First-principles data

## Zr4CSb4 (I4/mmm, tetragonal)
RPBE results
electronic DOS in a window of about ±0.2 eV centered on the Fermi energy: 0.761 states/eV per atom

## Cr2SbTe (P-6m2), +2.4% biaxial strain in the (0001) plane
DFT-r2SCAN results
electronic DOS in a window of about ±0.2 eV centered on the Fermi energy: 0.301 states/eV per atom
average electron speed at the Fermi level: 4.703 10⁵ m/s
spin polarization near the Fermi level: 91.66 %
maximum atom-resolved spin moment: 3.697 μB
strain energy: 9.760 meV/atom
average in-plane stress (σ_xx + σ_yy)/2 (tensile > 0): 2.865 GPa

## AgScSe2 (P4/mmm)
DFT-PBEsol results
electronic DOS in a window of about ±0.2 eV centered on the Fermi energy: 0.342 states/eV per atom

## ScNb3 (P2/m), -3% uniaxial strain along [100]
DFT-PBEsol results
electronic DOS in a window of about ±0.2 eV centered on the Fermi energy: 1.283 states/eV per atom
stress along the uniaxial loading direction (positive for tension): -2.448 GPa

## Si2GeC (P-4m2)
GFN1-xTB (tight binding) results
electronic DOS in a window of about ±0.2 eV centered on the Fermi energy: 0.106 states/eV per atom

## W2GeSi3 (Cm, monoclinic)
DFT (LDA) results
electronic DOS in a window of about ±0.2 eV centered on the Fermi energy: 0.116 states/eV per atom

## Ta6CN2 (P312, trigonal), +2.4% uniaxial strain along [0001]
DFT-PBEsol results
electronic DOS in a window of about ±0.2 eV centered on the Fermi energy: 0.297 states/eV per atom

## CuPt-type Ga2AsSb, -1.5% uniaxial strain along [0001]
DFT-PBEsol results
electronic DOS in a window of about ±0.2 eV centered on the Fermi energy: 0.029 states/eV per atom
strain energy: 2.076 meV/atom
stress along the uniaxial loading direction (positive for tension): -1.655 GPa